First-principles data

Hf4Zr2CoBi2 (#38) | DFT (r2SCAN) | atomic volume: 21.5 A^3/atom
NbRu2Zn (#225) | vdW-DF2 | atomic volume: 15.9 A^3/atom
Fe6ZnGe (#123) | GAM | atomic volume: 12.5 A^3/atom
V4CoNi3Si4 (#25), pressure: 6 GPa | hybrid DFT (HSE06) | atomic volume: 12.8 A^3/atom